Simulation summary

Formula, Case, Method, Remark, Result
Pd solute atom at the [001] symmetric tilt Σ5 (210) grain boundary in face-centred cubic Cu, "X_Cu substitutional at the GB, distance to GB plane 1.7 Å, one X atom per 0.86 nm²", DFT (r2SCAN), this method missed its lab check, segregation energy from a substitutional site in bulk Cu (negative if bound) -0.17 eV
interfacial F in the Cu(111)/N-TiN(111) coincidence interface (N-terminated TiN), "solute in place of Cu, 1.4 Å away from the interface plane, areal density one solute per 0.66 nm², 4:3 cell matching, rotation angle 30°, TiN in-plane strains of -2.4% and -2.4%", DFT (r2SCAN), "not checked against measurements; an idealized interface, with no sites tried inside the TiN", segregation energy from a substitutional site in bulk Cu (negative if bound) -0.87 eV
Co at the coincidence interface of Cu(111) with N-terminated WC-type TaN(0001), "one solute atom per 0.66 nm², matched at 4:3 surface cells, rotated by 30°, TaN strained by -0.6% and -0.6%", DFT (r2SCAN), "not checked against measurements; an idealized interface, with no sites tried inside the TaN", segregation energy from a substitutional site in bulk Cu (negative if bound) (most stable site) -0.39 eV